Calculated properties

| Compound | Symmetry | System | Method | Result | experiment |
|---|---|---|---|---|---|
| calcium iron oxide (Ca3Fe2O6) | I4/mmm, no. 139 | - | LDA | volumetric mass density 4.481 g/cc; ⟨d_NN⟩ 1.966 Å; lattice constant a 3.653 Å; unit cell dimension c 18.21 Å; first-shell ⟨d⟩ at the Ca site 2.488 Å | - |
| manganese gallium copper nitride (Mn6GaCuN2) | Fm-3m, no. 225 | - | LDA | volumetric mass density 8.213 g/cc; ⟨d_NN⟩ 1.990 Å; lattice constant a 7.350 Å; average Cu-site bond length (12 nearest neighbors) 2.599 Å | - |
| Sn | Ia-3 | +2% uniaxial strain along [001] | PBEsol | volumetric mass density 6.231 g/cc; ⟨d_NN⟩ 2.854 Å; shortest center-to-vertex distance in the Sn coordination polyhedron 2.854 Å; longest Sn–X distance (X = first-shell neighbor) 2.863 Å; mean transverse normal strain -0.612 % | unstrained Sn (white tin, I41/amd): density 7.29 g/cm³ (288 K) |
| lead germanide (PbGe) | F-43m, no. 216 | - | PBE | volumetric mass density 7.002 g/cc; ⟨d_NN⟩ 2.783 Å; lattice constant a 6.427 Å; average Pb-site bond length (4 nearest neighbors) 2.783 Å | - |